With rev-vdW-DF2//r²SCAN+rVV10, we obtain for the etch step COF2(g) → COF (on 2 Si) + F (on 1 Si) (COF2 breaking its C-F bond) on dimer-reconstructed clean (100) surface of silicon, p(2×2) with buckled dimers (1.18 nm² surface cell) (remark: not checked against measurements) an activation energy Ea, referenced to the adsorbed state of 0.36 eV, a TS energy relative to separated reactants of -1.09 eV and a barrier height for the reverse reaction of 1.81 eV. With HSE06-D3(BJ)//r²SCAN+rVV10, we obtain for the ligand transfer F* + AlCl(CH3)2 → CH3* + AlFCl(CH3), which hands CH3 to a top Al atom (originally bonded to 4 F and 2 O) on a-AlOF (1.39 nm² surface cell) (remark: r2SCAN+rVV10 missed its lab check on barriers; a higher saddle may lie on the way; a lower path may exist; one site of one small amorphous model; other bonds change too; the barrier may be largely the molecule's release from another site; the starting site has a lower form) an activation energy Ea, referenced to the adsorbed state of 2.03 eV. With HSE06-D3(BJ)//r²SCAN+rVV10, we obtain for the reaction GeH4(g) + Cl* → H* + GeH3Cl(g) (exchange with a surface group; the two bonds swap partners) at a surface Si atom on Cl-covered Si0.75Ge0.25(001)-2×1, strained to the lattice of Si (−1.0%) (2.36 nm² cell) (remark: not checked against measurements; one random arrangement of the alloy) an Ea (relative to the adsorbed state) of 1.53 eV, a transition state energy with respect to the isolated reactants of 1.37 eV, a reverse barrier from the adsorbed products of 1.24 eV and an overall activation energy, largest rise from any state to a later one, with desorption included of 1.53 eV. With RPBE//r²SCAN+rVV10, we obtain for the ligand transfer F* + Si(CH3)4 → CH3* + SiF(CH3)3, which hands CH3 to a top Ti atom (originally bonded to 4 O and 2 F) on anatase TiO₂(101) fluorinated to 10.3 F per nm² (1.16 nm² surface cell) (remark: r2SCAN+rVV10 missed its lab check on barriers) an activation energy Ea, referenced to the adsorbed state of 2.55 eV, a TS energy relative to separated reactants of 2.78 eV, a reverse barrier from the adsorbed products of 2.07 eV and an overall energy barrier, desorption included (largest energy rise from any state to any later state) of 2.78 eV. With rev-vdW-DF2//r²SCAN+rVV10, we obtain for the reaction S-H* + SiMe3(NMe2) → S-SiMe3* + HNMe2 (first ligand exchange) on Ge(100)-(2×1) with one SH and one H per dimer, all SH on the same side of the dimer row (1.28 nm² surface cell) (remark: r2SCAN+rVV10 missed its lab check on barriers; a barrierless path may exist; a lower path may exist; the saddle covers only part of the step) an activation energy from an intermediate of 0.72 eV, a transition state energy with respect to the isolated reactants of 0.05 eV, a reverse barrier from the adsorbed products of 0.83 eV and an overall activation energy, largest rise from any state to a later one, with desorption included of 0.72 eV. With rev-vdW-DF2//r²SCAN+rVV10, we obtain for the etch step *WOCl2 + *Cl → WOCl3(g) (the W is an adatom, and takes Cl from the terrace) on W(110) bearing 3.5 terrace Cl per nm² (1.13 nm² surface cell) (remark: not checked against measurements; a higher saddle may lie on the way) a barrier height of 0.54 eV. Calculations on the reaction Ta(NtBu)(NMe2)3 → Ta(NMe2)3* + NtBu* (Ta(NtBu)(NMe2)3 = (tert-butylimido)tris(dimethylamido)tantalum) on bare (110) face of molybdenum (1.12 nm² supercell) with optB88-vdW//r²SCAN+rVV10 (remark: r2SCAN+rVV10 missed its lab check on barriers; crowded by its periodic images) yield an activation energy Ea referenced to the adsorbed state of 0.79 eV and a TS energy relative to separated reactants of -2.91 eV. Calculations on the etch step (*NH)3SiF + H2O(g) → (*NH)2SiF(OH) + *NH2 (H2O breaking the Si-N back bond; NH in place of three of the site's O neighbours) on hydroxylated α-cristobalite SiO₂(101) with 4.9 single silanols per nm² (1.63 nm² surface cell) with ωB97M-V//r²SCAN+rVV10 (remark: r2SCAN+rVV10 missed its lab check on barriers) yield an activation energy Ea, referenced to the adsorbed state of 1.61 eV, a TS energy relative to separated reactants of 0.94 eV and a barrier height for the reverse reaction of 1.00 eV. Calculations on the reaction NH2* + BuSH → SBu* + NH3 (BuSH = butanethiol) on aminated (001) facet of monoclinic HfO₂ with bridge sites occupied by NH₂ at 3.8 groups/nm² and OH at 3.8 groups/nm² (1.06 nm² supercell) with HSE06-D3(BJ)//r²SCAN+rVV10 (remark: r2SCAN+rVV10 missed its lab check on barriers; the slab has a lower form) yield an activation energy Ea referenced to the adsorbed state of 0.50 eV and a TS energy relative to separated reactants of -0.46 eV. Calculations on the reaction Mo(C6H6)2 → Mo(C6H6)* + C6H6 on amorphous Si₃N₄ film surface with NH₂ and NH site densities of 4.3 and 4.3 nm⁻², respectively (1.16 nm² supercell) with r²SCAN+rVV10 (remark: this method missed its lab check on barriers; a lower path may exist; its edge-sharing tetrahedra may be unusually reactive; one patch of a glass that a learned potential made; the saddle may be that of another motion; the slab has a lower form) yield an activation energy Ea referenced to the adsorbed state of 2.09 eV. Calculations on the reaction Si3H8(g) → SiH(SiH3)2* + H* (dissociative adsorption; SiH(SiH3)2 goes to the Ge atom and H to the Si atom) at the two atoms of one dimer (bare Si and bare Ge) on clean Si(001)-(2×1) surface (2.36 nm² surface cell) with r²SCAN+rVV10 (remark: this method missed its lab check on barriers) yield an Ea (relative to the adsorbed state) of 0.25 eV, a transition state energy with respect to the isolated reactants of -0.58 eV, a reverse activation barrier Ea(rev) of 1.92 eV and an overall activation energy, largest rise from any state to a later one of 0.25 eV. With HSE06-D3(BJ)//r²SCAN+rVV10, we obtain for the reaction O-H* + MoO2Cl2 → O-MoO2Cl* + HCl at a full inhibitor layer of aniline (bound by aniline + OH* → C6H6N* + H2O; 2.7 per nm²), less one molecule per cell, on amorphous MoO₃ with 4.1 OH/nm² (model of the native oxide on Mo) (1.46 nm² supercell) (remark: not checked against measurements; a structure isn't fully relaxed; from a constrained structure, not a true saddle; one patch of a glass that a learned potential made) an activation energy Ea referenced to the adsorbed state of 1.12 eV. With ωB97M-V//r²SCAN+rVV10, we obtain for the ligand transfer O* + SOCl2 → O-SOCl* + Cl*, which hands Cl to a top In atom (originally bonded to 5 O) on pristine bixbyite In₂O₃(111) surface (1.78 nm² surface cell) (remark: not checked against measurements; the barrier may be largely the molecule's release from another site; the ligand ends on another atom) an activation energy Ea, referenced to the adsorbed state of 0.77 eV, a TS energy relative to separated reactants of -0.27 eV and a barrier height for the reverse reaction of 2.54 eV. Calculations on the reaction Hf(NEtMe)4 → Hf(NEtMe)3* + NEtMe* (dissociative adsorption) on bare monoclinic ZrO2(-111) (1.33 nm² cell) with RPBE//r²SCAN+rVV10 (remark: r2SCAN+rVV10 missed its lab check on barriers; a lower path may exist; a more strongly bound state lies off this path; crowded by its periodic images) yield an Ea (relative to the adsorbed state) of 0.72 eV and an overall activation energy, largest rise from any state to a later one of 1.34 eV. With r²SCAN+rVV10, we obtain for the reaction [C5H7O2]* + Ru(chd)(CO)3 → [C5H7O2]Ru(chd)(CO)2* + CO (Ru(chd)(CO)3 = tricarbonyl(1,3-cyclohexadiene)ruthenium) at a full inhibitor layer of acetylacetone (enol) (bound by Hacac → C5H7O2* + ½ H2; 3.4 per nm²) on TiN(100) (clean surface) (1.78 nm² supercell) (remark: not checked against measurements; a structure isn't fully relaxed; from a constrained structure, not a true saddle; its electronic state is in doubt) an activation energy Ea referenced to the adsorbed state of 5.63 eV. With RPBE//r²SCAN+rVV10, we obtain for the etch step *Al + *F → AlF(g) (the Al is an adatom, and takes F from the terrace) on Al(111) with 0.9 F per nm² on its terrace (1.10 nm² cell) (remark: not checked against measurements; a higher saddle may lie on the way) a barrier height of 0.03 eV, a reverse barrier from the adsorbed products of 0.15 eV and an overall energy barrier, desorption included (largest energy rise from any state to any later state) of 0.55 eV. Calculations on the reaction Cl* + SiMe3* → SiMe3Cl (ligand's removal by a reducing agent's fragment; following SiMe3Cl → SiMe3* + Cl*; the grafted Si is bonded to one Ir of the surface) on Ir(111) surface, no adsorbates or surface termination groups (1.02 nm² surface cell) with rev-vdW-DF2//r²SCAN+rVV10 (remark: not checked against measurements) yield a forward activation energy of 1.37 eV and a reverse barrier from the adsorbed products of 0.83 eV. With ωB97M-V//r²SCAN+rVV10, we obtain for the reaction N-H* + HfCpCl3 → N-Hf(C5H5)Cl2* + HCl (HfCpCl3 = trichloro(cyclopentadienyl)hafnium) on AlN(0001) surface terminated by NH₂ on three quarters of the top Al and by NH₃ on the remaining quarter (1.00 nm² supercell) (remark: r2SCAN+rVV10 missed its lab check on barriers; the polar slab has an unscreened field) an activation energy Ea referenced to the adsorbed state of 1.06 eV and a TS energy relative to separated reactants of 0.31 eV. With rev-vdW-DF2//r²SCAN+rVV10, we obtain for the reaction AsH3(g) → AsH2* + H* (dissociative adsorption) at the two atoms of one dimer (bare Si and bare Si) on clean Si(001)-(2×1) with a single subsurface Sn dopant atom just under the site (2.36 nm² surface cell) (remark: r2SCAN+rVV10 missed its lab check on barriers; the adsorbed state is at another site) an Ea (relative to the adsorbed state) of 0.60 eV. Calculations on the reaction O-H* + GaCl3 → O-GaCl2* + HCl on amorphous Al₂O₃ with 7.2 OH per 100 Å² of surface (1.11 nm² supercell) with HSE06-D3(BJ)//r²SCAN+rVV10 (remark: r2SCAN+rVV10 missed its lab check on barriers; includes a surface proton's move; one patch of a glass that a learned potential made; other bonds change too; the saddle covers only part of the step; the slab has a lower form) yield an activation energy Ea referenced to the adsorbed state of 1.33 eV. With rev-vdW-DF2//r²SCAN+rVV10, we obtain for the reaction HfCp2Cl2 → Hf(C5H5)2Cl* + Cl* (HfCp2Cl2 = dichlorobis(cyclopentadienyl)hafnium) on amorphous Ta₂O₅ with 4.7 OH per 100 Å² of surface (1.27 nm² supercell) (remark: r2SCAN+rVV10 missed its lab check on barriers; one patch of a glass that a learned potential made; the slab has a lower form) an activation energy Ea referenced to the adsorbed state of 0.46 eV and a TS energy relative to separated reactants of -0.82 eV. Calculations on the reaction HfCp(NMe2)3 → C11H22HfN3* + H* (by C-H scission; HfCp(NMe2)3 = (cyclopentadienyl)tris(dimethylamido)hafnium) on bare Ru(0001) (1.01 nm² cell) with r²SCAN+rVV10 (remark: this method missed its lab check on barriers; crowded by its periodic images) yield an activation energy Ea referenced to the adsorbed state of 0.40 eV and a TS energy relative to separated reactants of -3.05 eV. With rev-vdW-DF2//r²SCAN+rVV10, we obtain for the reaction Mg (adatom) + Ga (top layer) → Mg (top layer) + Ga (adatom) (an adatom's exchange into the top layer) on adsorbate-free GaN(11-20) (1.14 nm² surface cell) (remark: not checked against measurements) a forward activation energy of 0.66 eV and a reverse activation barrier Ea(rev) of 1.45 eV.